Simulation summary

1. GaN (space group P63mc) doped with 2.7×10²¹ cm⁻³ Al (6.25% of the Ga sublattice), ordered neutral dopants, r2SCAN lattice parameters of the pristine host, site symmetry 3m: r²SCAN (remark: not checked against measurements) mean nearest-neighbor distance of Al 1.899 Å, displacement of Al from the lattice site 0.00 Å, mean nearest-neighbor distance of the replaced atom in the undoped host 1.948 Å